Computed values

[DFT-HSE06] HfZrO4 (space group No. 7), Ga incorporated on the Hf sublattice complexed with the O vacancy, O position, neighbour shell 2 Hf + 1 Zr averaging 2.11 Å, spin moment 1 μB at q = 0, 0 μB at q = -1 (remark: one charge is never the lowest (negative U)): acceptor ionization energy (−1/0) = 3.34 eV, (−1/0) thermodynamic transition level below the conduction band edge = 2.28 eV
[HSE06 on r2SCAN geometries] amorphous InZnO_x (In/Zn = 1/2), In atom (bonded to 6 O at 2.08 to 2.61 Å), no defects, quench #3 (remark: such values missed their lab check, which had only other elements; a learned potential made the glass; the sign means little, as η is near 1): nuclear quadrupole interaction constant C_Q(¹¹⁵In) = 142 MHz
[DFT-r2SCAN] amorphous In-Zn oxide (In:Zn = 1:3), Zn atom (bonded to 5 O at 1.93 to 2.45 Å), defect-free, quenched sample 7 (remark: such values missed their lab check; a learned potential made the glass): C_Q(⁶⁷Zn) = 29.4 MHz, asymmetry parameter η of the electric field gradient tensor = 0.28
[ωB97M-V//ωB97X-D3(BJ)] gas-phase dissociation Hf(NMe2)(OH)⁺ → Hf(OH) + NMe2⁺ (rearranged) (remark: not checked against measurements): ΔE of dissociation at 0 K = 3.43 eV
[a mean-field microkinetic model on rev-vdW-DF2 (worse than guessing on published processes)] thermal ALD of Ru on Ru(10-11) from Ru(CH2CHCHCH2)(PhEt), then O2, then H2, doses: 10 Pa for 2 s then 100 Pa for 10 s then 100 Pa for 10 s, with 5 s purges, PhEt: ethylbenzene (remark: this model missed its lab check; the precursor already loosens a ligand as it lands; the model has no sink for the precursor's carbon, so any that stays limits growth; no sign that the precursor is stable; saturation is unsure, as dense layers rebuild the surface; the precursor may go on decomposing, so the real window may end far lower; the film may be impure): ALD window upper limit (scan range 50–400 °C) = 400 °C
[r2SCAN+rVV10] α-cristobalite SiO2(101) with 4.9 single silanols per nm², band of the rock of CH3 bonded to Si (mixed with the antisymmetric Si-C stretch of CH3 bonded to Si; the 2nd highest in wavenumber of 3 such; 2 modes per cell) at the reacting site before the step O-SiMe3* + GaMe3 → O-GaMe2* + SiMe4 (earlier: SiMe3(NMe2) binds at O-H and loses NMe2 as HNMe2), 1.6 nm² cell (remark: such values missed their lab check in r2SCAN+rVV10): intensity-weighted ⟨ν̃_harm⟩ = 763 cm⁻¹, harmonic vibrational frequency upon H-to-D isotopic substitution = 621 cm⁻¹
[DFT-HSE06] theta-Al2O3 (space group No. 12), Mg incorporated on the Al sublattice, charge +1, spin 1, on the Al site with 6 O at a mean 1.93 Å, about Cs symmetry, nucleus: O with 2 Al at 1.83 to 1.97 Å and 1 Mg at 2.11 Å, with the most spin, mean of 2 alike: ¹⁷O A-tensor eigenvalue of smallest magnitude = 35.5 MHz, ¹⁷O A-tensor eigenvalue of intermediate magnitude = 36.1 MHz, principal component of A(¹⁷O) with the largest absolute value = -147 MHz, core contribution to the ¹⁷O Fermi contact term = 51.2 MHz
[DFT-HSE06] a Si dangling bond (backed by three O) near the interface of SiO2 on Si(001), 3.1 Å into the amorphous SiO2 from interface 1, total charge 0, reaction: Si• + HF → Si-F + H (remark: one path at one site in one model; the products have a lower arrangement; not checked against measurements): reverse activation energy = 1.68 eV, reaction energy ΔE_r (E_FS − E_IS) = -0.74 eV